Simulation summary

According to PBEsol+DMFT, HfMnGa (I4mm) has a largest paramagnetic-state d-shell local moment at long times of 0.521 μB, a largest instantaneous d-shell magnetic moment of 2.034 μB and a quasiparticle mass enhancement factor m*/m_b of 1.490.

According to PBEsol+DMFT, Ni5Mn (Cmmm, No. 65) (applied [100]–[010] shear of +2.25%) has a largest paramagnetic-state d-shell local moment at long times of 3.485 μB and a largest instantaneous d-shell magnetic moment of 3.657 μB.

According to PBEsol+DMFT, Ti4CO (P2/m, No. 10) has a largest paramagnetic-state d-shell local moment at long times of 0.141 μB, a largest instantaneous d-shell magnetic moment of 1.577 μB and a quasiparticle mass enhancement factor m*/m_b of 1.187.

According to PBEsol+DMFT, AuNb2 (I4/mcm, No. 140) has a largest paramagnetic-state d-shell local moment at long times of 0.111 μB, a largest instantaneous d-shell magnetic moment of 1.773 μB and a quasiparticle mass enhancement factor m*/m_b of 1.137.

According to PBEsol+DMFT, molybdenum phosphide (MoP) (Cmcm, No. 63) has a largest paramagnetic-state d-shell local moment at long times of 0.118 μB, a largest instantaneous d-shell magnetic moment of 1.736 μB and a quasiparticle mass enhancement factor m*/m_b of 1.102.

At the PBEsol+DMFT level, corundum vanadium(III) oxide ((11-20) plane strained biaxially by -2%) shows a largest paramagnetic-state d-shell local moment at long times of 1.034 μB, a largest instantaneous d-shell magnetic moment of 1.867 μB and a quasiparticle mass enhancement factor m*/m_b of 2.875.

According to PBEsol+DMFT, NbHf3C2N2 (P4/mmm, No. 123) has a largest paramagnetic-state d-shell local moment at long times of 0.092 μB, a largest instantaneous d-shell magnetic moment of 1.649 μB and a quasiparticle mass enhancement factor m*/m_b of 1.038.

According to PBEsol+DMFT, AlNb2C (R-3m, No. 166) has a largest paramagnetic-state d-shell local moment at long times of 0.080 μB, a largest instantaneous d-shell magnetic moment of 1.697 μB and a quasiparticle mass enhancement factor m*/m_b of 1.085.

At the PBEsol+DMFT level, iron digermanide (FeGe2) (I4/mcm, No. 140) (ε = -2.4% along [001], all other strain components zero) shows a largest paramagnetic-state d-shell local moment at long times of 0.923 μB, a largest instantaneous d-shell magnetic moment of 1.882 μB and a quasiparticle mass enhancement factor m*/m_b of 2.667.

According to PBEsol+DMFT, Ru2CoAl3 (P4/mmm) has a largest paramagnetic-state d-shell local moment at long times of 0.134 μB, a largest instantaneous d-shell magnetic moment of 1.380 μB and a quasiparticle mass enhancement factor m*/m_b of 1.246.

According to PBEsol+DMFT, Zn2Ni2La4BC (I4/mmm, No. 139) has a largest paramagnetic-state d-shell local moment at long times of 0.062 μB, a largest instantaneous d-shell magnetic moment of 1.080 μB and a quasiparticle mass enhancement factor m*/m_b of 1.069.

At the PBEsol+DMFT level, Ba2TiTaO6 (Fm-3m) shows a largest paramagnetic-state d-shell local moment at long times of 0.378 μB, a largest instantaneous d-shell magnetic moment of 1.309 μB and a quasiparticle mass enhancement factor m*/m_b of 1.608.

At the PBEsol+DMFT level, In3AlMn2 (Fmmm, No. 69) shows a largest paramagnetic-state d-shell local moment at long times of 2.730 μB and a largest instantaneous d-shell magnetic moment of 3.102 μB.

According to PBEsol+DMFT, Al2Fe3Hf (Cmmm, No. 65) has a largest paramagnetic-state d-shell local moment at long times of 0.584 μB, a largest instantaneous d-shell magnetic moment of 1.756 μB and a quasiparticle mass enhancement factor m*/m_b of 1.674.

According to PBEsol+DMFT, PbFe2Ca3O9 (P-3m1, No. 164) has a largest paramagnetic-state d-shell local moment at long times of 3.005 μB and a largest instantaneous d-shell magnetic moment of 3.261 μB.

At the PBEsol+DMFT level, lithium niobite (LiNbO2) (P63/mmc, No. 194) ((10-10) plane strained biaxially by -1%) shows a largest paramagnetic-state d-shell local moment at long times of 0.080 μB and a largest instantaneous d-shell magnetic moment of 1.511 μB.